{"compound": "hydroxylated (-111) face of monoclinic-phase HfO₂ with singly coordinated OH at 2.3 nm⁻² and bridging OH at 2.3 nm⁻²", "system": "band of the symmetric S-O stretch of O bonded to Hf and S (mixed with the skeletal bend at S bonded to C and three O; one mode per cell) at the reacting site after the step OH* + MeSO3H → O3SMe* + H2O, lateral cell size 1.3 nm²", "method": "r2SCAN+rVV10", "remark": "not checked against measurements; the product may have lower forms", "IR intensity per cell from the dynamic dipole normal to the surface [km/mol]": 190}
{"compound": "antipolar orthorhombic (Pbca) ZrO2 with Al on 12.5% of the cation sites and compensating vacancies on 3.12% of the O sites, with the dopants filling adjacent cation planes in turn, normal to the polar phase's b axis", "system": "stress-free, Zr28Al4O62 cell", "method": "r2SCAN+rVV10", "V per cation [Å^3]": 32.79}